Formula & Space group & System & Method & Remark & Result \\
\hline
rhenium boride Re$_3$B & Cmcm & r2SCAN structure, axes a < c < b & r2SCAN + Boltzmann transport with a constant mean free path & this method missed its lab check; so anisotropic that a polycrystal's value can lie far from the mean & ordinary weak-field Hall coefficient at 295 K (negative if electron-like) (field along a) -2.26 ×10⁻¹⁰ m³/C; ordinary weak-field Hall coefficient at 295 K (negative if electron-like) (field along b) -0.009 ×10⁻¹⁰ m³/C; ordinary weak-field Hall coefficient at 295 K (negative if electron-like) (field along c) -1.52 ×10⁻¹⁰ m³/C; ordinary weak-field Hall coefficient at 295 K (negative if electron-like) (averaged over directions) -1.26 ×10⁻¹⁰ m³/C \\
L12 NbZn$_3$ & Pm$\bar{3}$m & r2SCAN structure & LAK + Boltzmann transport with a constant relaxation time & the same calculation in r2SCAN missed its lab check on Hall coefficients for a constant mean free path; the mean Hall coefficient's sign depends on the scattering that is assumed & ordinary weak-field Hall coefficient at 295 K (negative if electron-like) -2.27 ×10⁻¹⁰ m³/C \\
intermetallic YMgAg & P$\bar{6}$2m & r2SCAN structure & r2SCAN + spin-orbit coupling + Boltzmann transport with a constant relaxation time & the same calculation in r2SCAN missed its lab check on Hall coefficients for a constant mean free path; so anisotropic that a polycrystal's value can lie far from the mean & ordinary weak-field Hall coefficient at 295 K (negative if electron-like) (field along a) 3.93 ×10⁻¹⁰ m³/C; ordinary weak-field Hall coefficient at 295 K (negative if electron-like) (field along c) 7.68 ×10⁻¹⁰ m³/C; ordinary weak-field Hall coefficient at 295 K (negative if electron-like) (averaged over directions) 5.18 ×10⁻¹⁰ m³/C \\
intermetallic La$_4$Rh$_3$ & I$\bar{4}$3d & r2SCAN structure & r2SCAN + spin-orbit coupling + Boltzmann transport with a constant relaxation time & the same calculation in r2SCAN missed its lab check on Hall coefficients for a constant mean free path & ordinary weak-field Hall coefficient at 295 K (negative if electron-like) -0.097 ×10⁻¹⁰ m³/C \\